{"formula": "ordered Cs₀.₂₅K₀.₇₅F", "sg": "Pm3̄m", "xc": "r2SCAN meta-GGA", "crystal density [g cm⁻³]": 3.151, "mean nearest-neighbour distance [angstrom]": 2.780, "Cs–neighbour distance averaged over the 6 closest atoms [angstrom]": 2.780, "K–neighbour distance averaged over the 6 closest atoms [angstrom]": 2.780}
{"formula": "Na4MnNiCl8", "sg": "P2/m", "xc": "DFT (PBE)", "crystal density [g cm⁻³]": 2.578, "mean nearest-neighbour distance [angstrom]": 2.572, "lattice parameter a [angstrom]": 6.936, "b-axis length [angstrom]": 3.803, "c-axis lattice parameter [angstrom]": 11.95, "conventional unit cell angle β [°]": 90.84}
{"formula": "ordered Mg₂Sn₀.₅Si₀.₅O₄", "sg": "F4̄3m", "xc": "DFT (PBEsol)", "crystal density [g cm⁻³]": 4.236, "mean nearest-neighbour distance [angstrom]": 1.873, "lattice parameter a [angstrom]": 8.356, "Si–neighbour distance averaged over the 4 closest atoms [angstrom]": 1.698, "Sn–neighbour distance averaged over the 4 closest atoms [angstrom]": 1.942}
{"formula": "TaVTe₅Se₃", "sg": "P1", "xc": "DFT (PBE)", "crystal density [g cm⁻³]": 6.827, "mean nearest-neighbour distance [angstrom]": 2.728, "lattice parameter a [angstrom]": 6.238, "b-axis length [angstrom]": 6.400, "c-axis lattice parameter [angstrom]": 6.745, "Te–neighbour distance averaged over the 5 closest atoms [angstrom]": 2.973}
{"formula": "SnBi₂Se₂S", "sg": "Imm2", "xc": "DFT (PBE)", "crystal density [g cm⁻³]": 7.325, "mean nearest-neighbour distance [angstrom]": 2.989, "lattice parameter a [angstrom]": 4.618, "b-axis length [angstrom]": 6.074, "c-axis lattice parameter [angstrom]": 11.74, "Se–neighbour distance averaged over the 6 closest atoms [angstrom]": 3.056}
{"formula": "Ba₂PbZr₂TiO₉", "sg": "P3m1", "xc": "DFT (PBE)", "crystal density [g cm⁻³]": 6.631, "mean nearest-neighbour distance [angstrom]": 2.172, "lattice parameter a [angstrom]": 5.854, "c-axis lattice parameter [angstrom]": 7.223, "Ba–neighbour distance averaged over the 3 closest atoms [angstrom]": 2.861}
{"formula": "ordered Nb₀.₂₅Ta₀.₇₅O₂", "sg": "P2/m", "xc": "DFT (PBE)", "crystal density [g cm⁻³]": 8.792, "mean nearest-neighbour distance [angstrom]": 2.019, "lattice parameter a [angstrom]": 4.980, "b-axis length [angstrom]": 2.904, "c-axis lattice parameter [angstrom]": 9.976, "conventional unit cell angle β [°]": 90.13}
{"formula": "Na₂LiCu₃Cl₆", "sg": "P31m", "xc": "DFT (PBE)", "crystal density [g cm⁻³]": 2.756, "mean nearest-neighbour distance [angstrom]": 2.396, "lattice parameter a [angstrom]": 6.941, "c-axis lattice parameter [angstrom]": 6.590, "Li–neighbour distance averaged over the 4 closest atoms [angstrom]": 2.352, "Na–neighbour distance averaged over the 4 closest atoms [angstrom]": 2.635}